formula	symmetry	case	theory	remark	computed widest gap near the Fermi level [eV]	computed gap between filled and empty levels [eV]
Sc4InGaN6	Pm, no. 6	-	r2SCAN meta-GGA	-	1.179	1.179
CsRb3Cu2As2	Pm, no. 6	-	N12	-	0.756	0.756
Mg5Zn3O8	Pm, no. 6	neutral O vacancy (site 4 of 8), 32-atom cell	vdW-DF3-opt1	-	1.593	1.593
Ge2N2O	Cm, no. 8	Ir-on-Ge substitution, 1 in 12	DFT (PBEsol)	doubtful: it relaxed to a cell whose proportions differ from the given one's by over 8%	0.555	0.422